{"compound": "bare monoclinic HfO2(-111)", "system": "surface O atom (bonded to H and 2 Hf; 0.1 Å above the adsorbate-free surface's top heavy atom) beside reacted acetic acid (split into C2H3O2 (on Hf) and H (on O)), coverage 0.76 per nm²", "method": "r2SCAN+rVV10", "remark": "other products may be lower", "r(O-H) [Å]": 0.96, "minimum O–Hf bond length [Å]": 2.16, "maximum O–Hf bond length [Å]": 2.20}
{"compound": "α-cristobalite SiO₂(101) surface with 4.9 single silanol groups per nm²", "system": "surface O atom (bonded to H and Si, and to Zr of the adsorbate; level with the adsorbate-free surface's top heavy atom) beside the adsorbed product of the step Zr-O-H* + Hf(NMe2)4 → Zr-O-Hf(NMe2)3* + HNMe2 (earlier: ZrCl4 binds at O-H and loses Cl as HCl, then H2O replaces the grafted group's Cl with OH, releasing HCl (three times)), adsorption density 0.61 nm⁻²", "method": "r2SCAN+rVV10", "remark": "the product may have lower forms", "r(O-H) [Å]": 0.97, "r(O-Si) [Å]": 1.66, "O–Zr(ads) bond length [Å]": 2.33}
{"compound": "amorphous InGaZnO₄ with a surface OH density of 6.9 nm⁻²", "system": "surface O atom (bonded to H, Zn and Ga; donating an H bond to F; 0.5 Å below the adsorbate-free surface's top heavy atom) beside reacted HF (split into F (on Ga) and H (on O)), adsorption density 0.86 nm⁻²", "method": "r2SCAN+rVV10", "remark": "one small patch, and a learned potential made the glass; the surface is metastable, as it has a lower form; other products may be lower", "r(O-H) [Å]": 0.98, "r(O-Zn) [Å]": 1.91, "r(O-Ga) [Å]": 1.94, "H-bond distance between its own H and the accepting F atom [Å]": 1.82}
{"compound": "amorphous Al₂O₃ with a surface OH density of 7.2 nm⁻²", "system": "surface O atom (bonded to H and 2 Al; donating an H bond to O; 2.5 Å below the adsorbate-free surface's top heavy atom) beside intact adsorbed Hf(OMe)4, adsorption density 0.90 nm⁻²", "method": "r2SCAN+rVV10", "remark": "one small patch, and a learned potential made the glass; the surface is metastable, as it has a lower form; partly dissociated, with a bond stretched by over 18%; a bond of the surface opens", "r(O-H) [Å]": 1.00, "minimum O–Al bond length [Å]": 1.78, "maximum O–Al bond length [Å]": 1.82, "H-bond distance between its own H and the accepting O atom [Å]": 1.70}
{"compound": "Ir(111), with a quarter layer of O in fcc hollows (2×2)", "system": "surface O atom (bonded to H, and to Si of the adsorbate; 2.1 Å above the adsorbate-free surface's top heavy atom) beside reacted SiH3 (split into Si (on Ir and O), OH (with O from the slab, with no bond to the surface) and 2 × H (on Ir)), coverage 0.98 per nm²", "method": "r2SCAN+rVV10", "remark": "other products may be lower", "r(O-H) [Å]": 0.96, "O–Si(ads) bond length [Å]": 1.61}
{"compound": "hydroxyl-covered monoclinic ZrO₂(1̄11) with a bridging OH density of 4.5 × 10¹⁴ cm⁻²", "system": "surface O atom (bonded to H and Zr, and to Cl of the adsorbate; 0.8 Å above the adsorbate-free surface's top heavy atom) beside reacted ClF3 (split into ClF (on O) and 2 × F (on Zr)), adsorption density 0.75 nm⁻²", "method": "r2SCAN+rVV10", "remark": "other products may be lower", "r(O-H) [Å]": 0.98, "r(O-Zr) [Å]": 2.34, "O–Cl(ads) bond length [Å]": 1.73}
{"compound": "hydroxylated w-ZnO(0001) with a bridging OH coverage of 5.6 nm⁻²", "system": "surface O atom (bonded to H and 3 Zn; level with the adsorbate-free surface's top heavy atom) beside the adsorbed product of the step OH* + EtSH → SEt* + H2O, adsorption density 0.92 nm⁻²", "method": "r2SCAN+rVV10", "remark": "the slab has an unscreened polarization field; the product may have lower forms", "r(O-H) [Å]": 0.96, "minimum O–Zn bond length [Å]": 2.03, "maximum O–Zn bond length [Å]": 2.23}
{"compound": "Si(100)-(2×1) slab with one OH at the same end of every dimer in a row and one H at the opposite end", "system": "surface O atom (bonded to H and Si, and to B of the adsorbate; donating an H bond to O; 0.1 Å below the adsorbate-free surface's top heavy atom) beside intact adsorbed BCl3, adsorption density 0.85 nm⁻²", "method": "r2SCAN+rVV10", "remark": "at best metastable, as a reacted form is lower", "r(O-H) [Å]": 0.99, "r(O-Si) [Å]": 1.77, "O–B(ads) bond length [Å]": 1.52, "H-bond distance between its own H and the accepting O atom [Å]": 1.82}